Computed values

Q: What does DLPNO-CCSD(T)/CBS//B3LYP-D4 plus ωB97M-V/SMD solvation give for the reaction of Ti(OH)3(OTiF2(OH)) with HF in water to yield TiF3(OH) and Ti(OH)4 (purely implicit solvation in pure water, undissociated molecules at 1 M) (remark: checked against only a few measurements; the continuum hydrates HF too weakly)?
A: The Gibbs energy of reaction at 25 °C is -8.9 kJ/mol.

Task: estimate the ωB97M-V/C-PCM//B3LYP-D4 result for the aqueous reaction H2O2 + Cd(OH)(TeH)(H2O)2 → H2O + Cd(OH)(OTeH)(H2O)2 (undissociated molecules at 1 mol/L in pure water, no explicit solvent) (remark: checked against only a few measurements).
Answer: Gibbs energy of reaction at 25 °C -132.1 kJ/mol

Q: What does LC-ωPBE-D3(BJ)/SMD//B3LYP-D4 give for the reaction NH2OH + SiH(SiH3)(OSiH3)2 → SiH(ONH2)(OSiH3)2 + SiH4 in aqueous solution (purely implicit solvation in pure water, undissociated molecules at 1 M) (remark: checked against only a few measurements)?
A: The Gibbs energy of reaction at 25 °C is -103.8 kJ/mol.

Task: estimate the r2SCAN-D4/SMD//B3LYP-D4 result for the aqueous reaction H2O + H16Ge10O2 (SMILES [OH][Ge]1([OH])[GeH]2[GeH2][GeH]3[GeH2][GeH]([GeH2]2)[GeH2][GeH]1[GeH2]3) → H18Ge10O3 (SMILES [OH][Ge]([OH])([OH])[GeH]1[GeH2][GeH]2[GeH2][GeH2][GeH2][GeH]([GeH2]2)[GeH2]1) (purely implicit solvation in pure water, undissociated molecules at 1 M) (remark: checked against only a few measurements).
Answer: Gibbs energy of reaction at 25 °C 16.5 kJ/mol

Q: What does LC-ωPBE-D3(BJ)/SMD//B3LYP-D4 give for the conversion of In(OH)2(OInCl2(H2O))(H2O) into InCl2(OOH)(H2O) and In(OH)3(H2O) by reaction with H2O2 in water (purely implicit solvation in pure water, undissociated molecules at 1 M) (remark: checked against only a few measurements)?
A: The Gibbs energy of reaction at 25 °C is 55.9 kJ/mol.

Task: estimate the ωB97M-V/SMD//B3LYP-D4 result for the reaction S(O)2(OH)(OOH) + SiH2(OH)(GeH3) → H2SO4 + SiH2(OH)(OGeH3) in aqueous solution (purely implicit solvation in pure water, undissociated molecules at 1 M) (remark: checked against only a few measurements).
Answer: Gibbs energy of reaction at 25 °C -483.7 kJ/mol and electronic energy of reaction -488.9 kJ/mol

Q: What does ωB97M-V/SMD//B3LYP-D4 give for the aqueous reaction H3PO4 + In(OH)2(NHInF(OH)(H2O))(H2O) → P(O)(OH)2(OInF(OH)(H2O)) + In(OH)2(NH2)(H2O) (purely implicit solvation in pure water, undissociated molecules at 1 M) (remark: checked against only a few measurements)?
A: The Gibbs energy of reaction at 25 °C is -35.9 kJ/mol and the electronic energy of reaction is -33.6 kJ/mol.

Q: What does ωB97M-V/C-PCM//B3LYP-D4 give for the reaction H2O + [Si(OH)3(SiH2BH3)]⁻ → Si(OH)4 + [SiH3(BH3)]⁻ in aqueous solution (purely implicit solvation in pure water, undissociated molecules at 1 M) (remark: checked against only a few measurements)?
A: The Gibbs energy of reaction at 25 °C is -131.2 kJ/mol.

Q: What does r2SCAN-D4/SMD//B3LYP-D4 give for the aqueous reaction HCl + In(OH)2(NHInCl2(H2O))(H2O) → In(OH)2(NH2)(H2O) + InCl3(H2O) (undissociated molecules at 1 mol/L in pure water, no explicit solvent) (remark: checked against only a few measurements)?
A: The Gibbs energy of reaction at 25 °C is -68.8 kJ/mol.

Q: What does LC-ωPBE-D3(BJ)/SMD//B3LYP-D4 give for the reaction SiH2(NH2)2 + H2O → SiH(OH)(NH2)2 + H2 in aqueous solution (purely implicit solvation in pure water, undissociated molecules at 1 M) (remark: checked against only a few measurements)?
A: The Gibbs energy of reaction at 25 °C is -84.9 kJ/mol.